Computed values

We ran DFT (r2SCAN) on a Ga atom (neighbours O at 1.83, 1.85, 1.85 and 1.85 Å; nearest metal Zn at 2.89 Å) in low-density a-InGaZnO<sub>4</sub> (ρ = 4.75 g/cm³) (defect-free, melt-quenched sample 2) (remark: not checked against measurements; a learned potential made the glass) and found that its initial-state Ga 1s core-level shift (CLS) from the mean Ga binding energy in the defect-free film is -0.12 eV.